Ga2InPAs2 (I-4m2), (100) surface plane, 8.1 Å thick film by DFT-PBEsol -> computed minimum direct band gap 1.010 eV